DFT results

- ZrN (space group Fm-3m), Ga on Zr's site: r2SCAN Bader charge of Ga 1.58 e, magnetic moment of Ga 0 μB, shortest Ga-N distance 2.20 Å
- N$_3$Nb$_4$ (space group No. 139), $\mathrm{Ga_{N}}$ defect, energetically preferred site among the inequivalent ones: r2SCAN Bader charge of Ga -1.11 e, magnetic moment of Ga 0 μB, relaxation volume 13.3 Å³, shortest Ga-Nb distance 2.41 Å, shortest Ga-N distance 3.12 Å
- zinc-blende AsGa, $\mathrm{Si_{As}}$–$\mathrm{Mg_{Ga}}$ complex, charge 0, atom: Ga with 1 Si at 2.38 Å and 3 As at 2.45 to 2.51 Å, 2.4 Å from the defect: r2SCAN Bader charge of Ga (ground state) 0.49 e, change in the Bader charge of Ga (from the perfect crystal) -0.18 e
- Ta2C (space group P-3m1), Ga migration by the interstitial mechanism: r2SCAN Bader charge of Ga (in the lowest state) -0.83 e, magnetic moment of Ga (in the lowest state) 0 μB, relaxation volume (in the lowest state) 14.9 Å³, shortest Ga-Ta distance (in the lowest state) 2.37 Å, shortest Ga-C distance (in the lowest state) 2.49 Å